DFT results

crystal	system	theory	remark	W–O distance in the transition state, breaking bond [Å]	transition-state imaginary-mode wavenumber with immobile slab atoms, sign dropped [cm^-1]	q_ads(TS), net Bader charge [e]	zero-point vibrational energy correction to the forward reaction barrier [eV]
WOCl4* → WCl4* + O* on Si-terminated tetragonal WSi2(112) with 12.1 O/nm² preadsorbed	1.24 nm² of surface per periodic cell	rev-vdW-DF2	the barrier may be far too high, as the path may not begin at the reactant's lowest pose; the surface itself rearranges; the layer rearranges into a higher form than its reference, and a lower one may exist; may include a further rebuilding of the surface	3.01	37	-2.39	0.00